Calculated properties

gaseous Ga(O2CH)2, name: bis(formato)gallium by ωB97M-V//ωB97X-D3(BJ) => Ga 4s contribution to the orbital occupied by the extra electron in the rearranged anion 44 %, O 2p contribution to the orbital occupied by the extra electron in the rearranged anion 29 %, Ga 4p contribution to the orbital occupied by the extra electron in the rearranged anion 19 %, root-mean-square radius of the orbital occupied by the excess electron in the rearranged anion 2.0 Å